Computed values

* LaAl2Sb (P4/mmm, #123): HSE12s atomic volume 24.0 Å^3/atom
* IrAg7 (Fm-3m, #225), -1.5% (001) biaxial strain: HSE06 atomic volume 16.9 Å^3/atom
* Cd2SCl2 (P-3m1, #164): PET-OMAD-S+D3(BJ) (machine-learned potential) atomic volume 21.5 Å^3/atom
* BSe (Fmm2, #42): r2SCAN+rVV10 atomic volume 16.5 Å^3/atom
* Al4PAsSb2 (R3m): r2SCAN+D3(BJ) atomic volume 25.1 Å^3/atom
* Mg6SeS5 (P-62m, #189): r2SCAN atomic volume 18.2 Å^3/atom
* Sn5PbAs6 (Cm): rVV10 atomic volume 29.6 Å^3/atom
* ordered HgS0.5Te0.5 (P-4m2, #115), +1% (001) biaxial strain: PBEsol atomic volume 30.0 Å^3/atom